First-principles data

(cyclopentadienyl)tris(dimethylamido)hafnium adsorbed on a full inhibitor layer of 1,3-dimethylimidazol-2-ylidene (bound by IMe + H* → C5H9N2*; 0.8 per nm²) on amorphous HfO2 surface bearing 6.7 OH groups per nm² (surface cell area 1.19 nm², p = 10 Pa) was studied in transition-state theory on ωB97M-V//r2SCAN+rVV10 (remark: not checked against measurements; it binds more strongly between the inhibitors; one patch of a glass that a learned potential made; with estimated vibrations), where its log10 θ_eq of the intact molecule at 250 °C, neglecting reactions equals -5.8.

Within transition-state theory on optB88-vdW//r2SCAN+rVV10, the reaction [C7H17NO2Si]H* + Ru(EtCp)2 → [C7H17NO2Si]Ru(EtCp)* + EtCpH (Ru(EtCp)2 = bis(ethylcyclopentadienyl)ruthenium) at a full inhibitor layer of (3-aminopropyl)triethoxysilane (bound by APTES + H* → SiC7H18NO2* + C2H6O; 1.4 per nm²) on amorphous SiO2 surface bearing 4.1 OH groups per nm² (surface cell area 1.45 nm², p = 10 Pa) (remark: not checked against measurements; an unconfirmed saddle; one patch of a glass that a learned potential made; the separated products may be too high; the slab has a lower form; with estimated vibrations) is found to have a log10 of net reaction events per site per second at 150 °C, disregarding competing reactions of -21.4, a log10 of net reaction events per site per second at 250 °C, disregarding competing reactions of -16.7 and a log10 of net reaction events per site per second at 350 °C, disregarding competing reactions of -14.3.

Within r2SCAN+rVV10, the reaction Co(iPr-amd)2 → Co(iPr-amd)* + iPr-amd* (Co(iPr-amd)2 = bis(N,N'-diisopropylacetamidinato)cobalt) on bare Ru(0001) (1.57 nm² cell) (remark: crowded by its periodic images) is found to have a shorter of the two scissile cobalt–nitrogen bond distances at the transition state of 2.80 angstrom, a longer of the two scissile Co–N bond lengths in the TS geometry of 3.88 angstrom and a lower bound on the saddle-point imaginary frequency of 32 cm⁻¹.

The reaction [C6H5O3P]H* + MoCl5 → [C6H5O3P]MoCl4* + HCl at a full inhibitor layer of phenylphosphonic acid (bound by PhPO3H2 → PC6H6O3* + ½ H2; 4.5 per nm²), less one molecule per cell, on clean TiN (100) facet (in-plane cell area 1.78 nm²) was studied in r2SCAN+rVV10 (remark: not checked against measurements; an unconfirmed saddle), where its transition-state level, with the zero of energy at the separated reactants equals 0.02 eV.

Si2Cl6 adsorbed on a full inhibitor layer of butanethiol (bound by BuSH → C4H9S* + ½ H2; 6.1 per nm²) on bare W(110) (1.48 nm² cell) was studied in r2SCAN+rVV10, where its nearest-neighbour distance from the molecule's Cl to inhibitor H equals 2.91 angstrom, its vertical distance of the precursor's Si above the undisturbed layer's highest heavy atom equals 3.8 angstrom and its Bader net charge of the adsorbate equals 0.00 e.